## anatase-type O2Zr, niobium at the zirconium position, on 1 of 10 sublattice sites
vdW-DF-C09 results
remark: doubtful: the moment doesn't fit the electron count, so bands are partly filled on this k-mesh
M_tot per cell: 0.873 μ_B
maximum atom-resolved spin moment: 0.514 μ_B

## Al5InN6 [P3m1, no. 156], silicon at the nitrogen position (site 6 of 6), on 1 of 24 sublattice sites
HSE06 hybrid DFT results
remark: doubtful
M_tot per cell: 0.011 μ_B
maximum atom-resolved spin moment: 0.002 μ_B

## orthorhombic BaH2, lanthanum at the barium position, on 1 of 8 sublattice sites
r2SCAN+D3(BJ) results
remark: doubtful
M_tot per cell: 0.355 μ_B
maximum atom-resolved spin moment: 0.028 μ_B

## Cd3MgS3Se [R3m, no. 160], neutral vacancy on the cadmium sublattice (next to 1 S and 3 Se), 32-atom host supercell
DFT-LDA results
remark: doubtful
M_tot per cell: 0.251 μ_B
maximum atom-resolved spin moment: 0.104 μ_B

## calcite-type AlBO3 [R-3c, no. 167], silicon at the boron position, on 1 of 8 sublattice sites
r2SCAN meta-GGA results
M_tot per cell: 1 μ_B

## MgS3Zn2 [Cm, no. 8], neutral vacancy on the zinc sublattice (site 1 of 4), 36-atom host supercell
DFT (PBE) results
M_tot per cell: 1.999 μ_B
maximum atom-resolved spin moment: 0.290 μ_B

## InN2Sc [Cm, no. 8], carbon at the nitrogen position (site 2 of 6), on 1 of 18 sublattice sites
r2SCAN+D3(BJ)-ATM results
M_tot per cell: 1 μ_B
maximum atom-resolved spin moment: 0.501 μ_B

## Mg4ZrTiO8 [C2/m], neutral Mg vacancy (6-fold site), 28-atom cell
DFT-LDA results
M_tot per cell: 2 μ_B
maximum atom-resolved spin moment: 0.560 μ_B